First-principles data

According to r²SCAN, the (20-21) surface plane of HfOsGe [P-62m, No. 189] has a work function of 4.33 eV.
At the r²SCAN level, the (11-21) surface plane of niobium digermanide [P6222, No. 180] shows a work function of 4.32 eV.
According to r²SCAN, the (10-14) surface plane of Li6MgGa2 [R-3m, No. 166] has a work function of 3.10 eV.
At the r²SCAN level, the (50-1) surface of Fe8Co2Ga [C2/m] shows a work function of 3.87 eV.
At the r²SCAN level, the (010) surface plane of Er3Fe2Si3 [Cmcm, No. 63] shows a work function of 2.96 eV.
According to r²SCAN, the (013) surface plane of Ru2Si [Pnma, No. 62] has a work function of 4.82 eV.
According to r²SCAN, the (100) surface plane of Ag3Sb [Pmmn, No. 59] has a work function of 4.35 eV.
At the r²SCAN level, the (301) surface of Mo2FeB2 [P4/mbm] shows a work function of 4.56 eV.
According to r²SCAN, the (310) surface plane of Mo3Ir [Pm-3n, No. 223] has a work function of 4.40 eV.
According to r²SCAN, the (331) surface of Cs2CoF6 [Fm-3m] (no spin) has a work function of 7.07 eV.
At the r²SCAN level, the (101) surface of VMnB3 [Cmcm] shows a work function of 4.71 eV.
According to r²SCAN, the (110) surface plane of Li2NiGe2 [P4/mbm, No. 127] (no spin) has a work function of 3.38 eV.